First-principles data

Q: What does DFT (r2SCAN) give for interstitial sulfur in Ru (P63/mmc) (lowest-energy site, S coordinated by 6 Ru)?
A: The shortest sulfur-ruthenium distance is 2.13 Å and the distance from S to the nearest ideal Ru lattice site is 1.89 Å.